When the recoil ejection of OH from the surface of α-cristobalite SiO2(101) with 2.4 OSiMe3 and 2.4 OH per nm² (OH launched as a whole with 7.402 eV along the outward normal, its O having 1 bond to surface Si and lying 4.38 Å below the outermost atom, 1.63 nm² surface cell, T = 0 K, single trajectory) is calculated with r²SCAN molecular dynamics, the OH center-of-mass kinetic energy along the surface normal at 6.15 fs is 5.53 eV, the OH center-of-mass kinetic energy along the surface normal at 13.6 fs is 3.32 eV, the OH center-of-mass kinetic energy along the surface normal at 22.52 fs is 1.92 eV, the OH center-of-mass kinetic energy along the surface normal at 34.52 fs is 1.21 eV, the OH center-of-mass kinetic energy along the surface normal at 49.52 fs is 0.82 eV and the OH center-of-mass kinetic energy along the surface normal at 67.52 fs is 0.59 eV.